First-principles data

Crystal	Space group	System	Theory	Remark	Result
wurtzite Al₀.₆₇Sc₀.₃₃N:Si with 12.5% cation-site substitution and 4.17% of cation sites vacant for charge compensation	-	fully relaxed, single Al₂₄Sc₁₆Si₆N₄₈ SQS	r2SCAN meta-GGA	the same calculation in r2SCAN+rVV10 missed its lab check	kt² 14.6 %
α-SnO	-	point defect Co_Sn	r²SCAN+rVV10	-	number of unpaired electrons (q = 0) 3; Co local moment for q = 0 (PAW sphere) 2.58 μ_B
surface reaction CH₂CH_ads → CH₂C_ads + H_ads on NiSi(111), Ni/Si termination	-	-	rev-vdW-DF2	not checked against measurements	ΔrE for separately adsorbed species 0.42 eV
parallel bilayer WS₂ on the sliding pathway with initial state AbA BcB and final state AbA CaC	-	stacking listed bottom to top, anions in uppercase	DFT-LDA	the same calculation in r2SCAN+rVV10 missed its lab check	shear soliton width (Frenkel-Kontorova model) 3.94 nm
C vacancy with N in place of Si beside it near the interface of SiO2 on the polar faces of 4H-SiC	-	distance from interface 1 3.8 Å, within 4H-SiC, (0001) Si-face in contact with SiO₂	HSE06 hybrid DFT	one site in one model; the defect moves or rebonds away from this site	total spin magnetic moment (q = -1) 2 μ_B; max. Hirshfeld spin per atom (C, q = -1) 0.47 μ_B
amorphous carbon-doped silicon oxide (SiCOH) with a methyl/Si molar ratio of one third (represented by Si₃₀C₁₀O₅₅H₃₀)	-	reaction Si-CH3 + H2O → Si-OH + CH4 of one molecule with one Si-CH3 bond, one representative site, d(Si–C) = 1.83 Å, attacked Si bound to 3 O + 1 C, leaving C to 3 H + 1 Si, ∠Si–C–X = 110°, 111°, 111°	r²SCAN on r²SCAN+rVV10 geometries	not checked against measurements; the glass is a bond-switching model	initial-state energy (molecule next to the bond) referenced to the free gas and the bare glass -0.34 eV
the gas-phase dissociative electron attachment e⁻ + FeI2(CO) → FeI2⁻ + CO	-	-	CCSD(T)//ωB97X-D3(BJ)	not checked against measurements	0 K thermochemical threshold energy -1.70 eV
bimolecular surface step on Al/Ni-terminated NiAl(110) that takes Ni(tmeda)Cl₂* + AlH₃* to Ni(tmeda)Cl* + AlH₃Cl*	-	tmeda: tetramethylethylenediamine	r²SCAN+rVV10//rev-vdW-DF2	this method puts whole depositions too far uphill	ΔrE for separately adsorbed species -1.33 eV
gas-phase reaction WCl5 + HOSiH2OSiH2OH → W(OSiH2OSiH2OH)Cl4 + HCl	-	second reactant: a molecular model of a pair of neighbouring silanols; surface modeled: silica	PW6B95-D3(BJ)//ωB97X-D3(BJ)	not checked against measurements; a proton relay through the neighboring OH wasn't searched, and can be far lower; strong spin-orbit coupling is left out	ΔH‡(298 K) relative to separated reactants on the doublet surface -20.4 kJ/mol
PF₂O(ads) → PFO(ads) + F(ads) on the Ir(111) surface	-	-	r²SCAN+rVV10//rev-vdW-DF2	the same calculation in rev-vdW-DF2 missed its lab check	activation barrier relative to the adsorbed reactant 1.49 eV
gaseous AlCl2(NSi2H6)	-	name: dichloro(disilylamido)aluminium	ωB97X-D3(BJ)	-	ZPVE 1.679 eV
single Ag atom on freestanding 1T-HfS₂ monolayer with one S vacancy in the top S layer	-	relaxed adsorption geometry, approach from above	r²SCAN+rVV10	-	QTAIM charge of Ag -0.38 e; nearest-neighbour Ag–Hf distance 2.90 Å
aqueous cleavage of the Si-N bond of SiF3-NHSiH3 (a cluster model of silicon nitride) by NH2OH (by its O)	-	3 additional explicit water molecules, 1 M etchant, associative mechanism	PBE0-D3(BJ)/SMD//B3LYP-D4	this method missed its lab check	fourth transition-state free energy with respect to infinitely separated reactants (hydrogen transfer, 25 °C) 12.5 kJ/mol; ΔG for forming the fourth intermediate, an adduct, from the isolated reactants at 25 °C -10.9 kJ/mol; ΔG for forming the fifth intermediate, an adduct, from the separate reactants at 25 °C -35.2 kJ/mol; relative free energy of TS6 (Si-N scission, 25 °C, isolated reactants = 0) -14.0 kJ/mol; product-complex free energy at 25 °C, referenced to the free reactants -37.8 kJ/mol
Nb₇B₆C₃	Cmmm	r2SCAN-relaxed structure, a < c < b	DFT (PBEsol)	-	ballistic conductance per unit area across the (001) plane 0.361 ×10¹⁵ S/m²; ballistic conductance per unit area across the (100) plane 0.377 ×10¹⁵ S/m²; ballistic conductance per unit area across the (010) plane 0.181 ×10¹⁵ S/m²; ballistic conductance per unit area across the (110) plane 0.376 ×10¹⁵ S/m²; ballistic conductance per unit area across the (101) plane 0.366 ×10¹⁵ S/m²; ballistic conductance per unit area across the (011) plane 0.360 ×10¹⁵ S/m²
pair of neutral Tc atoms in vacuum	-	head-on approach along the lowest potential curve found, at the stated c.m. energy	scalar-relativistic MP2	not checked against measurements	closest-approach distance at 100 eV 1.106 Å; closest-approach distance at 300 eV 0.902 Å; closest-approach distance at 1000 eV 0.679 Å; closest-approach distance at 3000 eV 0.4813 Å
gaseous GaMe2(GeH3)⁻	-	doublet, anion of: (germyl)dimethylgallium	ωB97X-D3(BJ)	-	ZPVE 2.518 eV